First-principles data

## orthorhombic Ba2TaO3N (space group Immm, no. 71)
HSE results
computed least direct gap: 1.87 eV
density: 7.62 g/cm³

## hexagonal AlP (aluminum phosphide) (space group P6cc, no. 184), spin polarisation off
r²SCAN results
energy of formation: -0.6 eV/atom
experimental value: AlP (F-43m): formation enthalpy = -39.8 kcal/mol (298 K)